| Compound | Space group | Theory | Formation energy [eV per atom] |
|---|---|---|---|
| Gd2US5 | Pnma | DFT-r2SCAN | -2.16 |
| VBe<sub>2</sub>CsF<sub>8</sub> | R-3 | r²SCAN+U | -3.37 |
| Y<sub>3</sub>SbO<sub>7</sub> | Cmcm | DFT-r2SCAN | -3.25 |
| bismuth metasilicate (Bi<sub>2</sub>SiO<sub>5</sub>) | C2/c | DFT-r2SCAN | -1.95 |
| ScCaAs | I4/mmm | DFT-r2SCAN | -1.13 |
| PdAcAs | P6<sub>3</sub>/mmc | DFT-r2SCAN | -1.36 |
| Pb<sub>3</sub>CdZr<sub>5</sub> | P6<sub>3</sub>/mcm | DFT-r2SCAN | -0.35 |
| BeHgCsF<sub>6</sub> | C2 | DFT-r2SCAN | -2.42 |
| CrMoTa<sub>4</sub> | P4/mmm | DFT-r2SCAN | -0.04 |
| SnNbP<sub>3</sub>O<sub>12</sub> | R3c | DFT-r2SCAN | -2.43 |
| ScNi2Cu | P4/mmm | DFT-r2SCAN | -0.32 |
| TlCaCrCl6 | P-31c | r²SCAN+U+rVV10 | -1.77 |
| Pb2BiF11 | Ibam | DFT-r2SCAN | -2.21 |
| GaRh<sub>6</sub>Fe | C2/m | DFT-r2SCAN | -0.22 |
| GaPt<sub>3</sub>Ca<sub>2</sub> | R-3m | DFT-r2SCAN | -1.05 |
| AmLiFr<sub>2</sub>Br<sub>6</sub> | Fm-3m | r²SCAN+rVV10 | -1.94 |
| TlPmSe<sub>2</sub>O<sub>8</sub> | C2/m | DFT-r2SCAN | -1.46 |
| ScMnPt6 | P4/mmm | DFT-r2SCAN | -0.81 |
| Sn2Se3 | Pnma | r²SCAN+rVV10 | -0.45 |
| La4Pt3Cu | Pm | DFT-r2SCAN | -1.00 |
| Ga<sub>8</sub>Cu<sub>3</sub>Sc<sub>3</sub> | Immm | DFT-r2SCAN | -0.45 |
| Y3Pt8Au | R3m | DFT-r2SCAN | -1.02 |
| RuPuB<sub>4</sub> | Cmmm | DFT-r2SCAN | -0.61 |
| AuCu<sub>2</sub>Rb<sub>3</sub>Cl<sub>8</sub> | P-3m1 | r²SCAN+rVV10 | -1.34 |